r2SCAN predicts that the $\mathrm{S_{O}}$–$\mathrm{Al_{Si}}$ center in α-quartz SiO$_2$ (P3$_2$21) (charge +1, C1 symmetry, atom: the defect's Al, with 4 O as neighbours) (remark: the structure may be metastable in r2SCAN) has a highest local vibrational mode (LVM) frequency with only this atom allowed to move of 653 cm-1, a single-atom vibrational frequency along the axis of intermediate stiffness with all other atoms frozen of 474 cm-1 and an Einstein-oscillator wavenumber ν̃_E for one atom vibrating along its axis of smallest force constant in an otherwise rigid lattice of 355 cm-1. r2SCAN gives the $\mathrm{Y_{Zr}}$–$\mathrm{C_{O}}$ center in ZrHfO$_4$ (Pc) (polar orthorhombic phase, Hf and Zr in alternate (001) planes, charge +1, at a 3-fold site of O, C1 symmetry, atom: the defect's C, with 2 O, 2 Hf and 1 Y as neighbours) a highest local vibrational mode (LVM) frequency with only this atom allowed to move of 831 cm-1, a single-atom vibrational frequency along the axis of intermediate stiffness with all other atoms frozen of 623 cm-1 and an Einstein-oscillator wavenumber ν̃_E for one atom vibrating along its axis of smallest force constant in an otherwise rigid lattice of 545 cm-1. r2SCAN gives the $\mathrm{Sr_{Zr}}$–$\mathrm{Si_{Zr}}$ center in monoclinic ZrO$_2$ (P2$_1$/c) (charge -2, C1 symmetry, atom: the defect's Si, with 4 O as neighbours) (remark: the structure may be metastable in r2SCAN) a highest local vibrational mode (LVM) frequency with only this atom allowed to move of 712 cm-1, a single-atom vibrational frequency along the axis of intermediate stiffness with all other atoms frozen of 641 cm-1 and an Einstein-oscillator wavenumber ν̃_E for one atom vibrating along its axis of smallest force constant in an otherwise rigid lattice of 546 cm-1. r2SCAN gives the $\mathrm{C_{Si}}$–$\mathrm{C_{Si}}$ center in 3C-SiC (3C polytype, charge +2, Cs symmetry, atom: the defect's C with the longer distance to its nearest C, with 3 C as neighbours) (remark: the structure may be metastable in r2SCAN) a highest local vibrational mode (LVM) frequency with only this atom allowed to move of 835 cm-1, a single-atom vibrational frequency along the axis of intermediate stiffness with all other atoms frozen of 827 cm-1 and an Einstein-oscillator wavenumber ν̃_E for one atom vibrating along its axis of smallest force constant in an otherwise rigid lattice of 667 cm-1. r2SCAN gives the $\mathrm{Se_{Si}}$–$\mathrm{S_{Si}}$ center in Si (charge 0, C3v symmetry, atom: the defect's S, with 3 Si as neighbours) a highest local vibrational mode (LVM) frequency with only this atom allowed to move of 277 cm-1, a single-atom vibrational frequency along the axis of intermediate stiffness with all other atoms frozen of 275 cm-1, an Einstein-oscillator wavenumber ν̃_E for one atom vibrating along its axis of smallest force constant in an otherwise rigid lattice of 191 cm-1 and a highest single-atom vibrational wavenumber in a 64-site cell with one k-point and all other atoms frozen of 281 cm-1. r2SCAN gives the $\mathrm{H_{i}}$–$\mathrm{F_{O}}$ center in C-type Y$_2$O$_3$ (charge 0, C1 symmetry, atom: the defect's H, with 4 Y and 6 O as neighbours) a highest local vibrational mode (LVM) frequency with only this atom allowed to move of 1223 cm-1, a single-atom vibrational frequency along the axis of intermediate stiffness with all other atoms frozen of 1104 cm-1 and an Einstein-oscillator wavenumber ν̃_E for one atom vibrating along its axis of smallest force constant in an otherwise rigid lattice of 948 cm-1. r2SCAN predicts that the $\mathrm{Li_{Al}}$–$\mathrm{B_{Al}}$ center in AlN (charge -1, C1 symmetry, atom: the defect's B, with 4 N as neighbours) (remark: further local modes may be missing) has a highest local vibrational mode (LVM) frequency with only this atom allowed to move of 686 cm-1, a single-atom vibrational frequency along the axis of intermediate stiffness with all other atoms frozen of 626 cm-1 and an Einstein-oscillator wavenumber ν̃_E for one atom vibrating along its axis of smallest force constant in an otherwise rigid lattice of 544 cm-1. RPBE at r2SCAN's lattice predicts that C on B's site next to a vacancy of B in BN (F-43m) (charge -2, Cs symmetry, atom: the defect's C, with 4 N as neighbours) has a highest local vibrational mode (LVM) frequency with only this atom allowed to move of 1031 cm-1.